DFT results

PBEsol gives SnCd3STe3 (P3m1, trigonal) a ΔEf of -0.34 eV per atom.
LDA (VWN) predicts that LiAuAl2Se4 (I-42m, tetragonal) has a me* of 0.17 m_0.
rVV10 predicts that TiBrI2 (Ama2, orthorhombic) (+2% [010] uniaxial strain) (remark: doubtful) has an energy difference ΔE with respect to the unstrained lattice of 0.975 meV per atom and a uniaxial normal stress (compression negative) of 0.443 GPa.
HSE06+D3(BJ) gives C9H5N (P-1, triclinic) (remark: doubtful) a me* of 1.86 m_0.
r²SCAN predicts that U2Zr (P6/mmm, hexagonal) has a mean atomic volume of 20.6 Å³ per atom.
MACE-MPA-0 (machine-learned potential) predicts that BaSr2CaMg4Co4Cd8 (I4/mmm, tetragonal) has a lowest zone-centre optic mode frequency (negative when imaginary) of -35.63 1/cm.
HSE06 predicts that LiZrRhPb (F-43m, cubic) has a calculated minimum direct band gap of 2.256 eV, an isotropic shear modulus μ (Hill approximation) of 62.28 GPa, a VRH Young's modulus of 161.0 GPa, an elastic stiffness c11 of 185.9 GPa, an elastic stiffness c12 of 101.4 GPa and an elastic stiffness c44 of 80.79 GPa.
LDA predicts that beta-Sn (I41/amd) (+2.25% shear strain between [110] and [001]) has a DOS near EF (about ±0.2 eV) of 0.491 states/eV per atom, a mean Fermi velocity ⟨vF⟩ of 12.40 10⁵ m/s, an energy difference ΔE with respect to the unstrained lattice of 0.917 meV per atom and a tangential stress of 0.513 GPa.
TM predicts that Ag4SbBi (F-43m, cubic) has a DOS near EF (about ±0.2 eV) of 0.346 states/eV per atom.
PBEsol gives MnFePd2 (I4/mmm) (remark: not the ground state; doubtful: it relaxed to a cell whose proportions differ from the given one's by over 8%) an elastic stiffness c12 of 122.9 GPa, an elastic stiffness c13 of 148.1 GPa, an elastic stiffness c33 of 246.7 GPa, an elastic stiffness c44 of 97.36 GPa, a maximum spin magnetic moment on a single atom of 3.663 μ_B and a VRH Poisson's ratio of 0.323.
HSE06+D3(BJ) gives Cu2Te (P21/c, monoclinic) a calculated minimum direct band gap of 1.019 eV.
HSE06 gives Cr4AlN3 (P63/mmc) a maximum spin magnetic moment on a single atom of 2.881 μ_B.
PBEsol gives PbTe2 (Pa-3, cubic) a longitudinal wave speed cL in a polycrystal of 2.382 km/s, an aggregate shear-wave velocity VS of 0.787 km/s and a Debye temperature (elastic) of 80.03 K.
r²SCAN gives WIr3 (Pm-3m, cubic) a mass per unit volume of 21.79 g/cm^3, a ⟨dNN⟩ of 2.736 Å, a cell parameter a of 3.870 Å and a ⟨dNN⟩ (Ir site, 12-fold coordination) of 2.736 Å.
LDA predicts that CuAgAl2Te4 (Aem2, orthorhombic) has a ΔEf of -0.19 eV per atom.
r²SCAN+D3(BJ) gives S (C2/c, monoclinic) (external pressure of 8 GPa) (remark: doubtful) a directionally averaged hole effective mass (harmonic mean) of 1.158 m_0.
SOGGA predicts that Mn3PtPdNi7 (Pmmm, orthorhombic) (external pressure of 1.5 GPa) has a magnetic moment per atom of 1.16 Bohr magnetons per atom.
HSE06 gives hexagonal-diamond Ge (P63/mmc) (+1.5% shear strain between [0001] and [1-100]) a calculated minimum direct band gap of 0.330 eV.
N12 predicts that USbS (I4/mmm, tetragonal) has a ΔEf of -0.97 eV per atom.
HSE06 gives SiMnSe4 (C2/m, monoclinic) (-1% isotropic strain within the (100) plane) a calculated band-gap energy of 0.00 eV.
HSE06 gives Mg4Hg3S6Se (R3m, rhombohedral) a ΔEf of -0.96 eV per atom.
PBEsol predicts that Zr2AuNiCu2In2 (P-4m2, tetragonal) has a mean atomic volume of 16.5 Å³ per atom.
SevenNet-0 (machine-learned potential) predicts that BeCu2PbS4 (I-42m, tetragonal) has a ΔEf of -0.43 eV per atom.
PBEsol gives SrMoO3 (Imma, orthorhombic) (uniaxial ε_[001] = +1.5%, ε⊥ = 0) a ⟨dNN⟩ of 2.142 Å, a shortest center-to-vertex distance in the Mo coordination polyhedron of 1.976 Å and a longest Mo–X distance (X = first-shell neighbor) of 1.990 Å.
PBEsol gives BaSr3Zr4O12 (P-42m, tetragonal) (-0.5% isotropic strain within the (001) plane) an energy difference ΔE with respect to the unstrained lattice of 0.678 meV per atom and an average in-plane stress (tensile positive) of -1.462 GPa.
PET-OMAD-S (machine-learned potential) predicts that Sr2Zn3Al (P-6m2) (-2% biaxial strain in the (11-20) plane) has a mean atomic volume of 24.0 Å³ per atom.
HSE06 gives HfTiNi2Ge4 (P4mm, tetragonal) a DOS near EF (about ±0.2 eV) of 0.425 states/eV per atom, an isotropic shear modulus μ (Hill approximation) of 68.89 GPa, a VRH Young's modulus of 176.2 GPa, an elastic stiffness c11 of 209.3 GPa, an elastic stiffness c12 of 82.39 GPa and an elastic stiffness c13 of 103.1 GPa.
MACE-MPA-0 (machine-learned potential) gives Mg2Sc6O (Fm-3m, cubic) a ΔEf of -0.67 eV per atom.
r²SCAN+rVV10 gives ZnSnSSe (P63mc, hexagonal) (+1% isotropic strain within the (0001) plane) a (0001) out-of-plane strain of -0.658 %.
r²SCANh predicts that GeSi2 (P-3m1, trigonal) has a calculated band-gap energy of 0.83 eV.
r²SCAN gives TaV5Rh2 (P-4m2, tetragonal) (+2% isotropic strain within the (001) plane) an energy difference ΔE with respect to the unstrained lattice of 16.14 meV per atom and an average in-plane stress (tensile positive) of 9.107 GPa.
PBEsol gives MgZrTe2 (P63/mmc, hexagonal) a mean atomic volume of 24.6 Å³ per atom.